Simulation summary

KRbCu₂Cl₃Br₃ in Cm | GGA-PBEsol | mean bond length at the Rb site for 11-fold coordination 3.547 Å | mean bond length at the K site for 11-fold coordination 3.530 Å